DFT results

Q: What does HSE12s give for Ga1 Ir2 Zr1 [I4/mmm]?
A: The calculated band gap is 0.00 eV.

Q: What does r2SCAN give for Ta3 W5 [Cmmm]?
A: The formation energy is -0.10 eV per atom.

Q: What does mBEEF give for ordered Al0.25Sc0.25In0.5N [P2/m]?
A: The hole mass (harmonic mean over directions) is 0.472 m_e.

Q: What does r2SCAN give for Mg2CdZnO4 [R-3m]?
A: The lattice constant a is 3.068 Å, the lattice constant c is 30.44 Å, the density is 5.830 g/cm³, the mean distance to the nearest neighbour is 2.148 Å, the shortest distance from Zn to its first shell of neighbours is 2.161 Å and the longest distance from Zn to its first shell of neighbours is 2.161 Å.

Q: What does r2SCAN give for MgAg2TiSe4 [I-4]?
A: The static dielectric constant is 10.6.

Q: What does LDA give for Co1 Ga1 Ni2 [P4/mmm]?
A: The volume is 10.6 Å³ per atom.

Task: estimate the rev-vdW-DF2 result for Au2 Ti1 [P2/m].
Answer: magnetic moment 0.42 μB per atom

Task: estimate the r2SCAN result for Cu1 Fe1 Pd2 [P4/mmm] (uniaxial [001] strain of -0.75%).
Answer: magnetic moment 0.94 μB per atom